With LC-ωPBE-D3(BJ)/SMD//B3LYP-D4 with no outer waters, we obtain for the aqueous equilibrium [NbO(OH)3(H2O)2] + C5H8O2 ⇌ [NbO(C5H7O2)(OH)2(H2O)] + 2 H2O (ligand, in any protonation state: acetylacetonate) (remark: not checked against measurements, and ωB97M-V/SMD's mean absolute error on binding constants is 8.1 log units) a base-10 logarithm of the equilibrium constant at 25 °C of 5.8.
With ωB97M-V/SMD//B3LYP-D4 with no outer waters, we obtain for the conversion of [Ti(OH)4(H2O)2] to [Ti(H3SiO4)(OH)3(H2O)2] in water with uptake of H4SiO4 and release of H2O (ligand, in any protonation state: silicate) (remark: not checked against measurements, and ωB97M-V/SMD's mean absolute error on binding constants is 8.1 log units) a base-10 logarithm of the equilibrium constant at 25 °C of 3.7 and a standard Gibbs energy of reaction (ΔrG°) at 25 °C of -20.9 kJ mol⁻¹.
Calculations on the aqueous equilibrium [MoO2F2(OH)(H2O)]⁻ + HF ⇌ [MoO2F3(H2O)]⁻ + H2O with r²SCAN-D4/SMD//B3LYP-D4 with 12 explicit outer waters (remark: not checked against measurements, and ωB97M-V/SMD's mean absolute error on binding constants is 1.8 log units) yield a base-10 logarithm of the equilibrium constant at 25 °C of 4.9.
With ωB97M-V/SMD//B3LYP-D4 with 12 explicit outer waters plus a DLPNO-CCSD(T) correction found without them, we obtain for the conversion of [WO2(OH)2(H2O)2] to [WO2(H3SiO4)(OH)(H2O)2] in water with uptake of H4SiO4 and release of H2O (ligand, in any protonation state: silicate) (remark: not checked against measurements, and ωB97M-V/SMD's mean absolute error on binding constants is 1.8 log units) a base-10 logarithm of the equilibrium constant at 25 °C of 0.8.
Calculations on the aqueous equilibrium [MoO3(C2H4NO2)(OH)]²⁻ + C2H5NO2 ⇌ [MoO3(C2H4NO2)2]²⁻ + H2O (ligand, in any protonation state: glycinate) with r²SCAN-D4/SMD//B3LYP-D4 with no outer waters (remark: not checked against measurements, and ωB97M-V/SMD's mean absolute error on binding constants is 8.1 log units) yield a base-10 logarithm of the equilibrium constant at 25 °C of 3.0.
Calculations on ligand exchange between [NbO(OH)4(H2O)]⁻ and H4SiO4 yielding [NbO(H3SiO4)(OH)3(H2O)]⁻ and H2O in aqueous solution (ligand, in any protonation state: silicate) with LC-ωPBE-D3(BJ)/SMD//B3LYP-D4 with no outer waters (remark: not checked against measurements, and ωB97M-V/SMD's mean absolute error on binding constants is 8.1 log units) yield a base-10 logarithm of the equilibrium constant at 25 °C of 4.7.
Calculations on the reaction [Hf(OH)2(H2O)6]²⁺ + C2H4O2 ⇌ [Hf(C2H3O2)(OH)(H2O)4]²⁺ + 3 H2O in aqueous solution (ligand, in any protonation state: acetate) with ωB97M-V/C-PCM//B3LYP-D4 with no outer waters (remark: not checked against measurements, and ωB97M-V/SMD's mean absolute error on binding constants is 8.1 log units) yield a base-10 logarithm of the equilibrium constant at 25 °C of 5.3.
With PBE0-D3(BJ)/SMD//B3LYP-D4 with 12 explicit outer waters, we obtain for the complex formation equilibrium H4SiO4 + [Ti(H3SiO4)(OH)(H2O)4]²⁺ ⇌ [Ti(H3SiO4)2(H2O)4]²⁺ + H2O in aqueous medium (ligand, in any protonation state: silicate) (remark: not checked against measurements, and ωB97M-V/SMD's mean absolute error on binding constants is 1.8 log units) a base-10 logarithm of the equilibrium constant at 25 °C of -2.2.